OFR2 gives TcCuF6 (R-3) (+1.5% biaxial strain in the (0001) plane, other dimensions held) (remark: doubtful: the average over energy may be far from the value at the Fermi level itself, and can even change the other way) a density of states within about 0.2 eV of the Fermi level of 1.528 states/eV per atom.
EAM (force field) gives Ni7PtPdFe3 (Pmmm) a bulk modulus of 162 GPa.
MACE-MPA-0 (machine-learned potential) gives InAgSb (I4mm) a volume of 24.1 Å³ per atom.
PET-MAD-S 1.6 (machine-learned potential) gives Mg3Y3RhAgZn (P-6) a shear modulus (Hill average) of 25.25 GPa, a Young's modulus (Hill average) of 66.30 GPa, an elastic constant C11 of 86.38 GPa, an elastic constant C12 of 36.90 GPa, an elastic constant C13 of 52.54 GPa and an elastic constant C33 of 75.79 GPa.